r2SCAN+rVV10 predicts that In$_4$Fe$_3$Mn (space group P4/mmm) (remark: doubtful: it relaxed to a cell whose proportions differ from the given one's by over 8%) has a formation energy from the elements of 0.19 eV atom⁻¹. r²SCAN predicts that TiMgCl$_6$ (space group P3) has a formation energy from the elements of -1.86 eV atom⁻¹. r²SCAN predicts that Ta6MoW4Rh (space group Imm2) has a formation energy from the elements of -0.21 eV atom⁻¹. PET-OMat-S (machine-learned potential) predicts that Ru$_3$Nb$_3$Ge$_2$Si (space group P31m) has a formation energy from the elements of -0.50 eV atom⁻¹. SCAN gives NiPtBa$_2$S$_6$ (space group Fm-3m) (remark: doubtful: it includes the strain energy of another functional's geometry) a formation energy from the elements of -0.95 eV atom⁻¹. HSE06+D3(BJ) gives C$_{12}$H$_{14}$N$_4$O$_6$Hg (space group P-1) (remark: doubtful: it includes the strain energy of another functional's geometry) a formation energy from the elements of -0.36 eV atom⁻¹. DFT-LDA predicts that Sc$_2$AgLiSe$_4$ (space group I-4) (remark: doubtful: it includes the strain energy of another functional's geometry) has a formation energy from the elements of -1.14 eV atom⁻¹. HSE gives Rh$_3$HfB (space group Pm-3m) (remark: doubtful: it includes the strain energy of another functional's geometry) a formation energy from the elements of -1.01 eV atom⁻¹. SG4 gives In$_4$BaAs$_2$ (space group C2/m) (remark: doubtful: it includes the strain energy of another functional's geometry) a formation energy from the elements of -0.27 eV atom⁻¹. BEEF-vdW gives BiSF (space group P6$_3$mc) a formation energy from the elements of -1.35 eV atom⁻¹. RPA@r2SCAN gives AlPtNiTi (space group F-43m) a formation energy from the elements of -0.78 eV atom⁻¹. HSE predicts that Ru$_4$TiGe$_3$ (space group I4/mmm) has a formation energy from the elements of -0.67 eV atom⁻¹. GGA-PBEsol predicts that Al$_2$ZnAg$_2$S$_5$ (space group Cm) has a formation energy from the elements of -0.75 eV atom⁻¹. optB88-vdW gives La$_6$Ca$_3$BC$_2$Ge$_3$ (space group C2/m) (remark: doubtful: it includes the strain energy of another functional's geometry) a formation energy from the elements of -0.39 eV atom⁻¹. SevenNet-l3i5 (machine-learned potential) predicts that Zr$_2$La$_2$S$_7$ (space group Fd-3m) has a formation energy from the elements of -1.78 eV atom⁻¹. GGA-PBEsol predicts that Zn2Si2SbPAs2 (space group C2) has a formation energy from the elements of -0.13 eV atom⁻¹. GGA-PBEsol predicts that Ga3Al5N8 (space group P1) (P1 order with 58% unlike pairs) has a formation energy from the elements of -1.18 eV atom⁻¹. HSE predicts that dicopper oxide (space group P4$_2$/mnm) (remark: doubtful: it includes the strain energy of another functional's geometry) has a formation energy from the elements of -0.25 eV atom⁻¹. As measured, Cu2O (cubic, Pn-3m) has a formation enthalpy of -166.7 kJ/mol (298 K). HSE predicts that GaPd$_5$ (space group Pmmn) has a formation energy from the elements of -0.44 eV atom⁻¹. MACE-MPA-0 (machine-learned potential) gives NbWAl6 (space group C2/m) a formation energy from the elements of -0.31 eV atom⁻¹. BEEF-vdW gives CrAs$_2$S$_4$ (space group P-1) (remark: doubtful: it includes the strain energy of another functional's geometry) a formation energy from the elements of -0.17 eV atom⁻¹. r²SCAN gives VMnCsF$_6$ (space group P312) (remark: doubtful: the run may have ended in a false, metastable or unconverged electronic or spin state) a formation energy from the elements of -3.11 eV atom⁻¹. HSE gives AuCuY$_2$Mg$_3$ (space group P1) (remark: doubtful: it includes the strain energy of another functional's geometry) a formation energy from the elements of -0.34 eV atom⁻¹. HSE gives Pb$_5$STe$_4$ (space group R-3m) (remark: doubtful: it includes the strain energy of another functional's geometry) a formation energy from the elements of -0.47 eV atom⁻¹.